According to r²SCAN with HSE06 band edges, Cu$_{2}$As/GaN(10$\bar{1}$0) (remark: this method failed its lab check) has a barrier height Φ$_{Bn}$ of 1.10 eV and a barrier height Φ$_{Bp}$ of 2.05 eV.
At the r²SCAN+rVV10 with HSE06 band edges level, Pm-3m TbHg(110) on F-43m YNiBi(110) (remark: this method failed a lab check: a barrier's change between two metals on one substrate; 4f levels left out) shows a barrier height Φ$_{Bn}$ of 0.12 eV and a barrier height Φ$_{Bp}$ of 0.10 eV.